Formula & Space group & Case & Method & Remark & Result \\
\hline
CoPTe & Pmn21, no. 31 & - & HSE06 & doubtful: it includes the strain energy of another functional's geometry & E_form -0.3 eV atom⁻¹ \\
La3HfSb5 & P63/mcm, no. 193 & - & HISS & - & DOS within ~0.4 eV of EF 0.239 states/eV per atom \\
Ag3AsO4 & P-43n, no. 218 & Al substitutional on Ag, doped with 8.33% aluminum & PBEsol & - & DOS within ~0.4 eV of EF 0.064 states/eV per atom \\
Nb4InC2Se & P-6m2, no. 187 & N substitutional on C, doped with 25% nitrogen & r2SCAN & - & unit-cell parameter a 3.285 Å; c-axis length 13.07 Å; ⟨d⟩ from the doped site to its 6 NNs 2.175 Å; relative change in mean atomic volume -0.152 % \\
YAu3 & Pmmn, no. 59 & Cu substitutional on Au (site 1 of 2), 1/24 substitution & HSE06 & doubtful: it includes the strain energy of another functional's geometry & substitution energy E_sub 0.6 eV \\
CrAs2 & Pnn2, no. 34 & Se substitutional on As, 1/24 substitution & HSE06 & - & calculated electronic gap between occupied and empty levels 0.000 eV \\
La3Rh2In3 & P-62m, no. 189 & (10-10) face, 13.2 Å thick film & PBEsol & - & γ_surf 1.1 J/m^2 \\
CuTi2Te4 & I41/amd, no. 141 & Hf substitutional on Ti, 1/8 substitution & HSE06 & doubtful: it includes the strain energy of another functional's geometry & substitution energy E_sub -1.0 eV \\
Zr2Pt2GaBi & I-42d, no. 122 & (110) face, 8.9 Å thick film & HSEsol+SOC & doubtful: it includes the strain energy of another functional's geometry & γ_surf 1.8 J/m^2 \\
La2Y2Ge2O & I4/mmm, no. 139 & (100) face, 6.8 Å thick film & r2SCAN & - & average nearest-neighbour interatomic distance 2.690 Å; separation of the film's two opposite outermost atomic planes 5.014 Å; minimum atomic pair distance r_min 2.253 Å \\
RuNi2Al3 & P-3m1, no. 164 & neutral vacant Al site (next to 5 Ni and 3 Ru), 36-atom supercell, elemental reference states & LDA & doubtful: it includes the strain energy of another functional's geometry & E_form 3.2 eV \\
InAl4P3Sb2 & Cm & As substituting for P (site 3 of 3), 1 in 9 & r2SCAN & - & unit-cell parameter a 13.58 Å; unit cell dimension b 4.139 Å; c-axis length 10.12 Å; ⟨d⟩ from the doped site to its 4 NNs 2.482 Å; relative change in mean atomic volume 0.756 % \\
MgHf4N5 & - & (001) thin film, approximately 9 Å thick, {100} in cubic notation, with cadmium replacing the outermost magnesium & optB86b-vdW & - & E_vac − EF 4.0 eV \\
HPbSeBr & C2/m & neutral H interstitial, 24-atom cell & r2SCAN & - & calculated widest band gap in the vicinity of the Fermi level 1.344 eV; calculated electronic gap between occupied and empty levels 0.391 eV \\
VRh5 & - & (010) thin film, ≈11 Å thick, Rh → Ru substitution at the outermost Rh sites & TM & - & DOS within ~0.2 eV of EF 1.093 states/eV per atom \\
Sc2NiAl & P4/mmm & (110) surface, 6.8 Å film & r2SCAN & - & DOS within ~0.2 eV of EF 0.773 states/eV per atom \\
Ti5Ge2Sb & I4/mcm, no. 140 & neutral Ti self-interstitial, 32-atom simulation cell & r2SCAN & - & DOS within ~0.4 eV of EF 0.847 states/eV per atom \\
TiTaNbRh & P4mm, no. 99 & (110) face, 6.7 Å thick film & mBEEF & doubtful: it includes the strain energy of another functional's geometry & γ_surf 2.3 J/m^2 \\
Sc3Si & Pnma, no. 62 & (010) face, 12.6 Å thick film & PBEsol & - & γ_surf 1.5 J/m^2 \\
Au2Ag3 & - & (0001) thin film, ~12 Å slab cut parallel to the {111} planes of the cubic parent structure & PBEsol & - & unit-cell parameter a 2.879 Å; average nearest-neighbour interatomic distance 2.865 Å; thickness t measured between outermost atomic centres 9.342 Å \\
BaCu2HfSe4 & I222, no. 23 & (001) face, 12.7 Å thick film & HSE06 & - & calculated energy gap 2.6 eV \\
Al2SnTe & I-42d, no. 122 & neutral Al on the Te site, 32-atom simulation cell & PBEsol+D3(BJ) & doubtful: the moment doesn't fit the electron count, so bands are partly filled on this k-mesh & total magnetic moment per cell 0.626 μ_B; maximum local spin moment 0.126 μ_B \\
BaNiRuGe2 & I-4m2, no. 119 & - & PBEsol & - & DOS within ~0.2 eV of EF 0.342 states/eV per atom; isotropic shear modulus μ (Hill approximation) 40.93 GPa; VRH-averaged elastic modulus E 103.2 GPa; elastic tensor component C11 141.4 GPa; elastic tensor component C12 61.38 GPa; elastic tensor component C13 55.31 GPa \\
V4PdS8 & I-4m2, no. 119 & - & BEEF-vdW & - & DOS within ~0.4 eV of EF 0.967 states/eV per atom \\
VS & Pnma & (010) surface, 4.7 Å film & r2SCAN & - & net magnetic moment μ 0.2 Bohr magnetons per atom \\
ordered Mg0.2Cd0.8S & R3m, no. 160 & - & PBEsol & - & conduction-band effective mass 0.14 m₀ \\
Y6PdPtAg4 & I4/mmm, no. 139 & - & MACE-MPA-0 (machine-learned potential) & - & E_form -0.6 eV atom⁻¹ \\
beta-Al2TiO5 & - & Cd substitutional on Al, 1/12 substitution & r2SCAN & - & calculated widest band gap in the vicinity of the Fermi level 2.866 eV; calculated electronic gap between occupied and empty levels 0.411 eV \\
VRu3 & - & (111) thin film, ≈9 Å thick, Ru → Ni substitution at the outermost Ru sites & PBEsol+DMFT & - & largest long-lived d-shell local moment in the paramagnetic state 0.369 μ_B; max. instantaneous d moment 1.971 μ_B; QP mass enhancement 1.438 \\
YCoSi & P4/nmm, no. 129 & (100) face, 5.9 Å thick film & r2SCAN+rVV10 & - & γ_surf 1.9 J/m^2 \\
TaAs & Pnma, no. 62 & - & r2SCAN & - & average volume per atom 18 Å³ per atom \\
La2Rh4AlGe3 & P-4m2, no. 115 & neutral Al on the La site, 40-atom simulation cell & HSE06 & - & DOS within ~0.4 eV of EF 0.429 states/eV per atom \\